Computed values

a-InGaZnO (In:Ga:Zn = 1:2:1), O atom (bonded to 1 In, 1 Ga and 1 Zn at 1.83 to 2.19 Å), defect-free quenched configuration #2 by DFT (r2SCAN) (remark: such values missed their lab check; a learned potential made the glass) => quadrupole coupling C_Q of ¹⁷O 3.59 MHz, field-gradient asymmetry η 0.58
a-Ga-Zn-O (cation ratio Ga:Zn = 2:1), O atom (bonded to 1 Ga and 2 Zn; 3.00 Å from the defect) at interstitial H (charge +1; as a hydroxyl; nearest metals Ga at 2.2 Å, Ga at 2.3 Å, Ga at 2.6 Å, Ga at 2.8 Å and Ga at 3.4 Å) by LAK on r²SCAN geometries (remark: such values missed their lab check; a learned potential made the glass) => quadrupole coupling C_Q of ¹⁷O 4.81 MHz
isolated neutral Mn–Hf diatomic system, lowest electronic state found, interaction energy divided by the bare nuclear Coulomb repulsion by scalar-relativistic r²SCAN (remark: not checked against measurements) => screening function (0.7 Å apart) 0.0175, screening function (0.8 Å apart) 0.0111, screening function (0.9 Å apart) 0.00707
regular germanium-germanium bond near the interface of GeO2 on Ge(001), 1.1 Å into the Ge from interface 1, total charge +1, reaction: Ge-H-Ge → Ge-Ge + H on a nearby anion by hybrid DFT (HSE06) (remark: one path at one site in one model; more than one step, with one saddle converged; the products have a lower arrangement; not checked against measurements) => reverse barrier 1.47 eV
niobium (Nb) (No. 229), nitrogen interstitial defect (N_{i}), most favorable position, N 6-fold coordinated by Nb by DFT (r2SCAN) => shortest N-Nb distance 2.06 Å, distance of N from the nearest ideal Nb site 1.66 Å
gaseous Si(OMe)2(OEt)⁻, singlet, anion of: ethoxodimethoxosilicon by ωB97X-D3(BJ) => Hirshfeld charge on the Si atom 0.02 e, least positive Hirshfeld charge on one methoxo ligand -0.34 e, most positive Hirshfeld charge on one methoxo ligand -0.33 e, Hirshfeld charge on the ethoxo ligand -0.35 e
clean α-Al2O3(0001) slab, surface Al atom (bonded to 3 O, and to C of the adsorbate; 0.3 Å above the adsorbate-free surface's top heavy atom) beside intact adsorbed Pt(MeCp)Me3, surface concentration Γ = 0.73 nm⁻² by HSE06 ΔSCF on r²SCAN+rVV10 geometries (remark: its lab check passed, but had no case like this; its calibration, in a metal, may not carry over) => core-level Al 2p3/2 binding energy (from the vacuum level of the adsorbate-free surface, calibrated to one measured line) 78.10 eV
indium phosphide (InP), gold interstitial defect (Au_{i}), μi = μi(pure element) for every species by r²SCAN+rVV10 with HSE06 band edges (remark: a lower state may be missing; not checked against measurements) => formation energy with Fermi level in mid gap 1.77 eV, most stable charge with Fermi level in mid gap 1 e
amorphous In-Ga-Zn oxide (In:Ga:Zn = 4:2:3), O atom (bonded to 3 In; 3.92 Å from the defect) at an O vacancy holding one H (charge +1; as H on metal; the missing O was bonded to 3 In; nearest metals In at 2.0 Å, In at 2.2 Å, In at 2.2 Å, Ga at 3.0 Å and Zn at 3.1 Å) by HSE06 on r²SCAN geometries (remark: such values missed their lab check; a learned potential made the glass) => quadrupole coupling C_Q of ¹⁷O 6.46 MHz
oxygen vacancy (V_O) in low-density amorphous InGaZnO4 (ρ = 5.53 g/cm³), averaged over samples by DD-PBE0 + transition-state theory with r²SCAN prefactors (remark: a learned potential made the glass; not checked against measurements) => log10 of the defect's diffusivity in cm²/s (at 100 °C, Fermi level at the conduction band minimum, with trapping at charge 0) -32.2, log10 of the defect's diffusivity in cm²/s (at 200 °C, Fermi level at the conduction band minimum, with trapping at charge 0) -25.4, log10 of the defect's diffusivity in cm²/s (at 300 °C, Fermi level at the conduction band minimum, with trapping at charge 0) -21.0, log10 of the defect's diffusivity in cm²/s (at 400 °C, Fermi level at the conduction band minimum, with trapping at charge 0) -17.8
non-crystalline SiO2 carrying 4.1 OH per nm² of surface, N atom (in H8NSi3; bonded to 3 Si) of the adsorbed product of the step O-H* + SiH3(NSi2H6) → O-SiH2(NSi2H6)* + H2, surface concentration Γ = 0.69 nm⁻² by r²SCAN ΔSCF on r²SCAN+rVV10 geometries (remark: its lab check passed, but had no case like this; one small patch, and a learned potential made the glass; the surface is metastable, as it has a lower form; the product may have lower forms) => core-level N 1s binding energy (from the vacuum level of the adsorbate-free surface, calibrated to one measured line) 403.60 eV
sandwich of non-crystalline Al2O3 between TiN(001) slabs (oxygen content raised by 5.2 atoms per nm²), N atom (bonded to 4 Ti at 1.96 to 2.05 Å; 4.7 Å from the defect's centre; in the electrode's outer plane) at Al on Ti's site (2.0 Å into the amorphous Al2O3 from the electrode's outer plane) in a stack by r²SCAN ΔSCF (remark: atoms' shifts narrowly missed their lab check; one small model of the interface; the stack has a lower, rebuilt form; includes a wider rearrangement of the stack; atoms move off their sites) => core-level N 1s binding-energy shift (relative to the same atom without the defect) -0.29 eV